Q: What does MACE-MPA-0 (machine-learned potential) give for cobalt zinc oxide (CoZnO2) (Cm) (-1% (001) biaxial strain)?
A: The E_strain is 1.332 meV per atom and the mean in-plane stress σ∥ (positive = tensile) is -1.732 GPa.